## NaLa12Sn2VO24 in P1
DFT-r2SCAN results
formation energy per atom: -3.23 eV per atom

## Ag8Cd3MnSn3SiTe12S4 in Pm
r2SCAN+rVV10 results
largest site-resolved magnetic moment: 4.24 Bohr magnetons
magnetisation μ_0M: 0.00 T
energetic preference for ferromagnetism over the lowest-lying alternative ordering: -7 meV per magnetic atom

## BaTiO3 in C2221, (100) surface
DFT-r2SCAN results
specific surface energy: 0.89 J/m2

## SrZrB2S6 in R-3
DFT-r2SCAN results
net magnetic moment μ: 0.00 Bohr magnetons per atom

## FeNi7N in Pmma
DFT-r2SCAN results
elastic shear modulus: 83 GPa
elastic modulus (E): 220 GPa

## AgC12As4N12F31 in P1
HSE06+D3 results
cell volume per atom: 13.8 A^3/atom

## Ba2(O2)(OH)2 in C2/m
DD-r2SCANH with spin-orbit coupling results
minimum direct energy gap less the fundamental gap with the dielectric-dependent hybrid DD-r²SCANH: 0.10 eV

## Be9Zn3As4Te6 in C222, neutral vacancy on the tellurium sublattice
DFT-r2SCAN results
change in net magnetic moment per vacancy: 0.00 Bohr magnetons

## KTa4C2N4 in P2_1/m
DFT-r2SCAN results
cell volume per atom: 14.5 A^3/atom

## Ni4Pt4Cu6Sb5 in I-4
DFT-r2SCAN results
formation energy per atom: -0.09 eV per atom

## Cu4S3 in R-3m, (01-18) face
DFT-PBEsol results
specific surface energy: 0.30 J/m2

## Ag3SF in P1
DFT-HSE06 results
calculated band gap E_g: 0.93 eV

## BeAu2O3(OH)F in Cmcm
G0W0@r2SCAN results
bandgap calculated with G0W0: 3.46 eV

## Fe6Al2C in Fm-3m, (110) face
DFT-r2SCAN results
specific surface energy: 2.23 J/m2

## ScCo2P2 in I4/mmm
DFT-r2SCAN results
mass density: 5.89 g cm⁻³
decomposition energy (negative if stable): 9 meV per atom
E_coh per atom: 5.03 eV per atom
N(E_F): 0.33 per eV per atom

## TaPO5 in P-4m2
DFT-r2SCAN results
mass density: 4.94 g cm⁻³
decomposition energy (negative if stable): 180 meV per atom
E_coh per atom: 6.28 eV per atom

## Nb18Mo2O51 in C2/m
DFT-PBEsol results
net magnetic moment μ: 0.00 Bohr magnetons per atom

## NaScS2 in R-3m
DFT-r2SCAN results
formation energy per atom: -2.02 eV per atom

## AgCuWS4 in I222
DFT-r2SCAN results
cell volume per atom: 23.9 A^3/atom

## TiS2 (titanium disulfide) in R-3m
the study of doping limits (r2SCAN+rVV10, against HSE06's band edges) results
n-type doping limit below the CBM: -0.45 eV
p-type dopability limit above the valence band edge: 0.32 eV
lower of the n-type and p-type doping limits: -0.45 eV

## Ca2CuSbTe in P6_3/mmc
r2SCAN+rVV10 results
mass density: 4.92 g cm⁻³
decomposition energy (negative if stable): 6 meV per atom
E_coh per atom: 4.01 eV per atom

## Sc4TaC4 in C2/m
DFT-r2SCAN results
remark: the magnetic order is undecided
net magnetic moment μ: 0.11 Bohr magnetons per atom

## BaCa2O3 in P-3m1, (10-12) surface
DFT-r2SCAN results
specific surface energy: 0.50 J/m2

## Sr2InAlO5 in Ima2, ion: Cu, by: interstitial, directions: 1
r2SCAN (on a learned potential's structures, which DFT didn't relax again where its forces were small, with any size correction from that potential's own relaxations) results
remark: here with no correction for the supercell's size
interstitial Cu migration barrier along the lowest-energy path: 1.15 eV